Compound; Space group; Theory; Maximum local magnetic moment [μ_B]; Magnetisation μ_0M [T]; E(lowest non-FM order) − E(FM) [meV per magnetic atom]
CrO₃Ti; P2/m; r²SCAN+U; 2.95; 0.00; -222.3